Computed values

- clean Si(100)-p(2×2) buckled-dimer surface after addition of 6.8 HCl per nm², recoil ejection of H from the surface, single trajectory, H bonded to 1 surface Si atom and 1.87 Å lower than the highest atom, given 3.861 eV of kinetic energy along the outward normal, 1.18 nm² supercell, T = 0 K: r2SCAN molecular dynamics potential energy gain after 2.1 fs 1.20 eV, potential energy gain after 4.93 fs 2.75 eV, potential energy gain after 9.61 fs 3.43 eV, potential energy gain after 18.1 fs 3.57 eV, potential energy gain after 29.1 fs 3.49 eV, potential energy gain after 40.05 fs 3.46 eV
- amorphous SiO2 with Si-CH3 at a density of 4.1 nm⁻², one impact of a neutral 25 eV Xe atom, normal incidence, trajectory passing 0.98 Å from a H atom 1.2 Å above the top and 1.54 Å from a H atom 1.4 Å above the top, slab at 0 K, depth measured down from the host's highest atom, negative above it: r2SCAN molecular dynamics (remark: the total energy wasn't well conserved; one trajectory, not a mean; a learned potential made the glass) potential energy gain after 77.5 fs 10.18 eV, potential energy gain after 226.7 fs 9.97 eV, potential energy gain after 437.9 fs 8.26 eV, potential energy gain after 639.8 fs 5.72 eV, potential energy gain after 882.4 fs 3.41 eV